DFT results

- As$_3$Sr$_2$Zn$_2$ in C2/m, monoclinic, Si$_\text{As}$ center, 4i site, fractional coordinates 0.11, 0, 0.96, growth regime where this defect forms most readily: r²SCAN with HSE06 band edges formation energy in the 0 charge state with the Fermi level at the valence band maximum 2.08 eV, formation energy in the -1 charge state with the Fermi level at the valence band maximum 2.09 eV
- AsOSbSr$_4$ in I4mm, tetragonal, N$_\text{O}$ center, at the defect's most favorable μ limit: r²SCAN+rVV10 with HSE06 band edges (remark: further charges may be stable) formation energy in the 0 charge state with the Fermi level at the valence band maximum 0.86 eV, formation energy in the -1 charge state with the Fermi level at the valence band maximum 1.16 eV